SevenNet-0+D3(BJ) (machine-learned potential) gives Ca2Al2SiGeO8F2 (C2) a shear modulus (Hill average) of 56.42 GPa, a Young's modulus (Hill average) of 145.5 GPa, a Poisson's ratio (Hill average) of 0.290, a longitudinal speed of sound in a polycrystal of 7.162 km/s, a transverse speed of sound in a polycrystal of 3.897 km/s and an elastic Debye temperature of 578.5 K.

SCAN predicts that Zr2Ru3PtSi2Ge (Amm2) (remark: doubtful: it includes the strain energy of another functional's geometry) has a formation energy of -0.80 eV/atom.

PET-OMat-S (machine-learned potential) gives InAlPSb (P3m1) a lowest optical phonon at the zone centre (negative if imaginary) of 46.62 cm⁻¹.

MS-PBEl gives IrLaLu₅Te₂ (Amm2, orthorhombic) a theoretical band gap of 0.00 eV.

GGA-PBEsol predicts that Al₄Co₂Fe (I4mm, tetragonal) has a density of states within about 0.2 eV of the Fermi level of 0.514 states/eV per atom, a spin polarisation near the Fermi level of -13.42 %, a shear modulus (Hill average) of 46.65 GPa, a Young's modulus (Hill average) of 124.5 GPa, a largest spin moment on one atom of 1.996 μB and a Poisson's ratio (Hill average) of 0.335.

optB88-vdW predicts that Cr2ZnN (P63/mmc) has an elastic constant C33 of 326.3 GPa, an elastic constant C44 of 100.2 GPa, a Poisson's ratio (Hill average) of 0.283, a longitudinal speed of sound in a polycrystal of 6.359 km/s, a transverse speed of sound in a polycrystal of 3.497 km/s and an elastic Debye temperature of 527.2 K.

r²SCAN predicts that CoLaNSn (P4/nmm, tetragonal) has a density of 7.436 g/cm³, a mean distance to the nearest neighbour of 2.294 Å, a lattice constant a of 3.935 Å, a lattice constant c of 9.535 Å and a mean distance from the Sn site to its first shell of neighbours of 2.167 Å.

HSE06 predicts that C₂GaOTi₄ (P6̄m2, hexagonal) has an elastic constant C33 of 380.3 GPa, an elastic constant C44 of 127.3 GPa, a Poisson's ratio (Hill average) of 0.197, a longitudinal speed of sound in a polycrystal of 8.460 km/s, a transverse speed of sound in a polycrystal of 5.198 km/s and an elastic Debye temperature of 754.3 K.

SevenNet-0 (machine-learned potential) predicts that GeNi₂Pd₃Si₄ (Amm2, orthorhombic) (remark: doubtful: it relaxed to a cell whose proportions differ from the given one's by over 8%) has a formation energy of -0.41 eV/atom.

GGA-PBEsol predicts that Hf2Sn (I4/mmm) has a formation energy of -0.37 eV/atom.

GGA-PBEsol gives PbSe₂Zn (I4̄2d, tetragonal) (remark: doubtful: the cell is unstable against strain in DFT) an elastic constant C11 of 106.1 GPa, an elastic constant C12 of 60.50 GPa, an elastic constant C13 of 35.15 GPa, an elastic constant C33 of 25.28 GPa and an elastic constant C44 of 7.66 GPa.

MACE-MPA-0+D3(BJ) (machine-learned potential) predicts that GeHfO₇Sr₃ (I4mm, tetragonal) has an elastic constant C44 of 74.08 GPa, a Poisson's ratio (Hill average) of 0.251, a longitudinal speed of sound in a polycrystal of 6.300 km/s, a transverse speed of sound in a polycrystal of 3.632 km/s and an elastic Debye temperature of 502.8 K.

LDA predicts that inverse Heusler Fe2CoSi (F-43m) has an orbital moment of the most magnetic element of 0.024 μB.

GGA-PBEsol predicts that Al₂Ga₅Sb₇ (I4̄m2, tetragonal) (-2.4% uniaxial strain along [001]) (remark: doubtful: the gap is so narrow that the bands may be inverted) has a hole mass (harmonic mean over directions) of 0.053 m_e.

GGA-PBEsol predicts that Fe₃MnNi₈ (Fmmm, orthorhombic) (+1.5% shear strain between [001] and [010]) has a density of states within about 0.4 eV of the Fermi level of 1.035 states/eV per atom, a spin polarisation near the Fermi level of -27.02 %, a largest spin moment on one atom of 2.861 μB, an energy relative to the unstrained cell of 1.088 meV/atom and a shear stress of 2.171 GPa.

SG4 gives Hg2Ge2PAs3 (C2) (-0.5% biaxial strain in the (001) plane) a volume of 24.1 Å³/atom.